Cs2CoO3 (Cmce), (010) surface, ending in Cs over O, from the bulk band edges / r²SCAN+U / EA 1.61 eV
O4RuSr (101) (I41/a), top layer Sr, then O, from the bulk band edges / r2SCAN / EA 3.37 eV
LiMo3O4(PO4)3 (P-1), (010) surface, ending in 2 O (out of 3 O) over O, O (out of 3 O) and 2 P, from the bulk band edges / r²SCAN+U / EA 7.22 eV
Al2Ca3P4 (10-1) (C2/c), top layer Al, then CaP, from the bulk band edges / r2SCAN / EA 2.55 eV
MgRu2O8 (P1), (112) surface, ending in half a plane of O over Mg, from the bulk band edges / r²SCAN+rVV10 / EA 5.71 eV
Rb2Cu(H2P2O7)2·2H2O (100) (P-1), top layer H (out of HO), then O (out of HO) and Rb, from the bulk band edges / r2SCAN / EA 3.95 eV
Ba5Se4S (Immm), (001) surface, ending in half a plane of BaSe over BaS, from the bulk band edges / HSE06 / EA 2.14 eV
copper diphosphide (100) (P21/c), top layer Cu, then P, from the bulk band edges / r2SCAN / EA 3.23 eV